| compound | case | method | remark | Fermi level position above the Si₀.₇₅Ge₀.₂₅ VBM where the stable charge state changes between -1 and -2 [eV] |
|---|---|---|---|---|
| Si vacancy near the SiO₂/Si₀.₇₅Ge₀.₂₅(110) interface (Si₀.₇₅Ge₀.₂₅ strained to Si) | 2.9 Å into the Si0.75Ge0.25 from interface 1 | HISS | one site in one model; a metastable level in HSE06; the carrier is trapped on other atoms nearby; the same calculation in HSE06 missed its lab check | 1.11 |